DFT results

harmonic transition-state theory on rev-vdW-DF2 predicts that the reaction MoCp(CO)2(NO)* → Mo(cyclo[CCHCHCHCH])(CO)2(NO)* + H* on Mo(321) precovered with 1.8 (Cp) per nm² (surface cell area 1.67 nm²) (remark: this method missed its lab check on clean surfaces' barriers; may be too fast, as any rise to the separated fragments isn't counted) has a log10 of the reaction probability per collision from the gas (300 °C, if the layer doesn't block it) of 0.0. PBE0-D3(BJ) on r2SCAN+rVV10 geometries gives one Kr atom in amorphous-phase HfAl$_2$O$_5$ (at one cell's bottleneck, in a ring of 5 Al and 5 O atoms, centred 1.17 Å from the nearest atom of the undisturbed glass, closest contact Kr to Al 2.48 Å) (remark: not checked against measurements; a learned potential made the glass; bonds of the glass change; a lower path may be missing) a barrier to permeation (highest point of the easiest path through the glass, relative to the free gas) of 5.92 eV and a barrier to diffusion (highest point of the easiest path through the glass, relative to the lowest site) of 4.33 eV. RPBE on rescaled r2SCAN geometries predicts that the N-O interstitial pair in cubic cobalt metal in Fm$\bar{3}$m (separated by 3.65 Å, 1 host atom adjacent to both, 6 Co around N, 6 Co around O, 108-site supercell) (remark: not checked against measurements) has a binding energy (positive if they attract) of -0.026 eV. r2SCAN+rVV10 predicts that a shorted capacitor of wurtzite Al0.67Sc0.33N (0001) between W(110) electrodes (8 cation planes thick, ordered alloy with zigzag chains of the rarer cation, bcc W strained to fit the film, abrupt single-domain model, with 2/3 N added for each outermost cation at its top interface, polarized away from the top interface) (remark: the same calculation in HSE06 missed its lab check; an electrode reconstructed) has an electron barrier (interface that the polarization points away from) of 1.91 eV, an electron barrier (interface that the polarization points toward) of 1.44 eV, a hole barrier (interface that the polarization points away from) of 1.34 eV and a hole barrier (interface that the polarization points toward) of 1.81 eV.